DFT results

Within DFT (r2SCAN), AgCdScSe<sub>3</sub> [Cm, no. 8] is found to have an average nearest-neighbor distance at the 4-coordinate Sc site of 2.576 Å. Within hybrid DFT (HSE06), Au<sub>2</sub>Sc<sub>2</sub>SeS<sub>3</sub> [Cm, no. 8] is found to have an average nearest-neighbor distance at the 4-coordinate Sc site of 2.526 Å. Ca2Sc3GaTe8 [Pm] was studied in DFT (r2SCAN), where its average nearest-neighbor distance at the 4-coordinate Sc site equals 2.869 Å.